Computed values

[DFT (LDA)] Mn₄ZnGaC₂ [P6̄m2]: density of states within about 0.2 eV of the Fermi level = 0.650 states/eV per atom, spin polarisation near the Fermi level = -20.50 %, largest spin moment on one atom = 1.987 μB
[DFT-PBEsol] Si2GeC3 [Cm], +0.8% biaxial strain in the (100) plane (remark: doubtful): electron effective mass = 0.39 electron masses
[vdW-DF3-opt2] Ba₂Zn₇Al [P4̄m2] (remark: doubtful: it includes the strain energy of another functional's geometry): formation energy = -0.23 eV per atom
[PBEsol+SOC] ScNbMnFe [P4₂/mmc], +1.5% (001) biaxial strain: computed band gap = 0.00 eV